Simulation summary

formula & symmetry & system & theory & remark & result \\
\hline
reactant complex of the gas-phase abstraction Cu(acac)2 + NH2 → Cu(CH3C(O)CHC(CH2)O)(acac) + NH3 & - & triplet; acac: acetylacetonate & ωB97M-V//ωB97X-D3(BJ) & not checked against measurements & H − H(separated reactants) at 298 K -16.8 kJ/mol \\
H loss from surface-bound AlH$_{2}$(acac) on Pt(111), yielding AlH(acac)* and H* & - & acac: acetylacetonate & harmonic transition-state theory on RPBE//rev-vdW-DF2 & the saddle is mainly another motion than the bond's breaking & log10 of the fraction of gas-phase collisions with the surface that lead to reaction at 300 °C -19.1 \\
atomic H adsorbed on Al-terminated θ-CuAl2(001) precovered with 16.4 H per nm² & - & supercell area of 1.46 nm² & r2SCAN+rVV10//rev-vdW-DF2 & the same calculation in rev-vdW-DF2 missed its lab check on clean surfaces; the surface itself rearranges; the search may have missed a lower arrangement of the layer; may include a further rebuilding of the surface & formation energy referenced to gas-phase H$_{2}$ 0.10 eV; weakening of adsorption relative to the clean surface (positive if weaker) 0.17 eV \\
hydroxylated m-ZrO$_{2}$($\bar{1}$11) slab with 4.5 bridge-bonded OH per nm² of surface & - & C atom (bonded to 2 H and 2 C) of intact adsorbed Si(nPr)(OMe)3, coverage = 0.75/nm2 & PBEsol ΔSCF on r2SCAN+rVV10 geometries & not checked against measurements; a bond of the surface opens & core-level C 1s binding-energy shift (relative to C bonded to 2 H and 2 C in gaseous Si(nPr)(OMe)3) -0.41 eV \\
SiO2 on Si(001) & - & Si atom (bonded to 3 O at 1.64 to 1.69 Å and 1 S at 2.00 Å; bonded to the added S; 3.1 Å into the amorphous SiO2 from the interface) at a Si dangling bond (backed by three O) with added S (charge -1; 2.9 Å into the amorphous SiO2 from the interface) in a stack & r2SCAN ΔSCF on HSE06 geometries & atoms' shifts narrowly missed their lab check; one small model of the interface; the frozen core made Si's shifts 12% too large in test molecules & Si 2p binding energy shift with respect to the same atom without the defect -1.51 eV \\
amorphous Ga-Zn-O with Ga:Zn = 1:1 & - & Ga atom (bonded to 4 O at 1.79 to 1.89 Å), defect-free, melt-quenched sample 3 & DFT-r2SCAN & such values missed their lab check; a learned potential made the glass & NQCC C_Q for Ga-71 -12.0 MHz; EFG asymmetry parameter η 0.83 \\
C & Fd-3m & B on C's site next to Sn on C's site, charge 0, spin 1/2, about C3v symmetry, nucleus: Sn with 6 C at 1.89 to 2.56 Å and 1 B at 1.94 Å, part of the defect, 1.94 Å from the atom with the most spin & DFT-HSE06 & the isotropic part lacks core polarization & Fermi contact term of the ¹¹⁹Sn hyperfine interaction -1465 MHz; ¹¹⁹Sn dipolar hyperfine coupling T (A∥ = a$_{iso}$ + 2T) -437 MHz \\
Si-O bond cleavage in Si(OH)$_{3}$-OH by H$_{3}$PO$_{4}$ in aqueous solution & - & 4 extra explicit H2O, [etchant] = 1 M, associative pathway & ωB97M-V/SMD//B3LYP-D4 & this method missed its lab check & third-step (Si–O bond scission) transition-state electronic energy relative to the reactants at infinite separation -18.3 kJ/mol; electronic energy change from the isolated reactants to the product complex -49.7 kJ/mol \\
AlCl3 on the Al-terminated (110) surface of D0₂₃ ZrAl3 & - & - & detailed balance with unit sticking on optB88-vdW//rev-vdW-DF2 & the same calculation in rev-vdW-DF2 missed its lab check on binding energies & log10 of the thermal desorption rate constant k$_{des}$ in s⁻¹ at 200 °C -6.2; log10 of the thermal desorption rate constant k$_{des}$ in s⁻¹ at 300 °C -2.3; log10 of the thermal desorption rate constant k$_{des}$ in s⁻¹ at 400 °C 0.4 \\
elementary step CH$_{3}$C* + * → CH$_{2}$C* + H* on Rh(100) & - & - & harmonic transition-state theory on rev-vdW-DF2 & this method missed its lab check on barriers & log10 of the rate constant of the forward reaction in s⁻¹ at 200 °C 6.2; log10 of the rate constant of the forward reaction in s⁻¹ at 300 °C 7.3; log10 of the rate constant of the forward reaction in s⁻¹ at 400 °C 8.1; base-10 logarithm of the per-site reverse rate constant in s⁻¹ at 300 °C and unit coverages 8.0 \\
a-InGaZnO (In:Ga:Zn = 1:3:6) & - & O atom (bonded to 1 In, 1 Ga and 2 Zn; 2.68 Å from the defect) at an O vacancy holding one H (charge -1; as H on metal; the missing O was bonded to 3 In and 1 Zn; nearest metals In at 2.1 Å, Zn at 2.3 Å, In at 2.4 Å, In at 2.4 Å and In at 3.1 Å) & LAK on r2SCAN geometries & such values missed their lab check; a learned potential made the glass; it may ionize in a larger cell; metals trap two of the electrons, and in HSE06 such forms are almost never as stable as charge +1 & ¹⁷O quadrupole coupling constant (C_Q) -1.47 MHz \\
a-InGaZnO (In:Ga:Zn = 3:2:1) & - & O atom (neighbours Ga at 1.84 Å (which has 4 O), Zn at 2.14 Å (6 O), In at 2.27 Å (5 O), In at 2.31 Å (6 O); 3.29 Å from the defect) at an O vacancy (charge +2; the missing O was bonded to 2 In, 1 Ga and 1 Zn; nearest metals Zn at 2.5 Å, In at 2.8 Å, Ga at 2.8 Å, In at 3.3 Å and In at 3.5 Å), 1 eV broadening applied, energy calibrant: measured ZnO peak & r2SCAN with a full core hole & not checked against measurements; a learned potential made the glass; includes a lasting rearrangement of the glass & O K-edge σ$_{abs}$ at peak 1 of 3 1.20 Mb; O K-edge XAS peak cross-section (peak 2 of 3) 0.59 Mb; O K-edge XANES peak cross-section (peak 3 of 3) 0.75 Mb \\
W & Im-3m & ordered alloy with Re on 1 of 16 W sites, neutral W15Re cell of symmetry Pm-3m & DFT-r2SCAN & - & average lattice constant a (per host unit cell) 3.162 angstrom \\
amorphous In-Ga oxide (In:Ga = 3:1) & - & O atom (bonded to 4 In at 2.08 to 2.25 Å), defect-free, quenched sample 6 & DFT-r2SCAN & such values missed their lab check; a learned potential made the glass & ¹⁷O quadrupole coupling constant (C_Q) -2.01 MHz; EFG asymmetry parameter η 0.75 \\
diffusion of the pair of substitutional Al and a vacancy on Si sites along the (113) twin boundary in C54 TiSi2 & - & a < b < c & DFT-r2SCAN & not checked against measurements & segregation energy referenced to the identical defect in bulk TiSi$_{2}$ (negative values favor segregation) -2.38 eV \\
amorphous In-Ga-O with In:Ga = 2:1 & - & O atom (neighbours In at 2.08 Å (which has 5 O), In at 2.15 Å (5 O), In at 2.24 Å (6 O)), no defects, quench #4, broadening = 1 eV, energy calibrated to expt. ZnO peak & LAK with a full core hole on r2SCAN geometries & not checked against measurements; a learned potential made the glass & O K-edge σ$_{abs}$ at peak 1 of 3 0.77 Mb; O K-edge XAS peak cross-section (peak 2 of 3) 0.76 Mb; O K-edge XANES peak cross-section (peak 3 of 3) 0.80 Mb \\